formula; symmetry; system; functional; result
TiBi2; Fddd, No. 70; (100) surface, 7.2 Å thick film; PBEsol; surface formation energy 0.88 J m-2
NaLi2CrO4; I-42m, No. 121; -; r2SCAN; maximum spin magnetic moment on a single atom 0.839 μ_B